hydrogen-terminated GaN(0001) surface, neutral Be atom on Ga's site, three-quarters of the surface atoms H-terminated, A = 1.05 nm² per cell / r2SCAN+rVV10 (remark: the polar slab has an unscreened field) / Bader charge of the Be atom (in the top atomic layer (a covered site)) 1.72 e / Bader charge of the Be atom (in the top atomic layer (a threefold site)) 1.73 e / Bader charge of the Be atom (in the third atomic layer) 1.73 e / Bader charge of the Be atom (in the fifth atomic layer) 1.73 e
clean (2×4)-reconstructed (001) surface of InP with mixed dimers, neutral Be atom on In's site, surface cell area 2.77 nm² / r2SCAN+rVV10 (remark: includes a rearrangement of the surface) / Bader charge of the Be atom (in the second atomic layer (a fourfold site next to one cation)) 1.60 e
HfO2 in Pca21, Be on Hf's site / r2SCAN / Bader charge of the Be atom in charge state 0 1.77 e / Bader charge of the Be atom in charge state -2 1.76 e
anatase TiO₂ in I4₁/amd, no. 141, beryllium incorporated on the titanium sublattice / r2SCAN (remark: this charge state isn't settled) / Bader charge of the Be atom in charge state +4 1.77 e / Bader charge of the Be atom in charge state +1 1.77 e / Bader charge of the Be atom in charge state -2 1.78 e
MgO in Fm-3m, Be on Mg's site / r2SCAN / Bader charge of the Be atom in charge state 0 1.77 e
monoclinic ZrO₂, beryllium incorporated on the zirconium sublattice / r2SCAN (remark: this charge state isn't settled) / Bader charge of the Be atom in charge state +2 1.77 e / Bader charge of the Be atom in charge state +1 1.76 e / Bader charge of the Be atom in charge state -2 1.76 e
alpha-Al₂O₃ in R-3c, no. 167, beryllium incorporated on the aluminum sublattice / r2SCAN (remark: this charge state isn't settled) / Bader charge of the Be atom in charge state +3 1.76 e / Bader charge of the Be atom in charge state -1 1.78 e